Formula & Symmetry & System & Method & Remark & Isotropic component of the aluminum-27 hyperfine interaction [MHz] & ²⁷Al dipolar hyperfine coupling b (A$_{∥}$ = a$_{iso}$ + 2b) [MHz] \\
\hline
AlN & - & Hf$_{\mathrm{Al}}$–Li$_{\mathrm{Al}}$ complex, charge 0, spin 1/2, about C1 symmetry, nucleus: Al with 4 N at 1.87 to 1.89 Å, 1.89 Å from the atom with the most spin, the higher in isotropic coupling's size of 2 such & DD-PBE0 on HSE06 geometries & the isotropic part lacks core polarization & -28.8 & 1.24 \\
θ-Al$_{2}$O$_{3}$ & C2/m & N$_{\mathrm{O}}$–V$_{\mathrm{Al}}$ complex, charge -2, spin 1, on the Al site with 4 O at a mean 1.77 Å and the O site with 3 Al at a mean 1.83 Å, about Cs symmetry, nucleus: Al with 4 O at 1.75 to 1.81 Å, 4.05 Å from the atom with the most spin & PBEsol on HSE06 geometries & the isotropic part lacks core polarization & 6.88 & 0.88 \\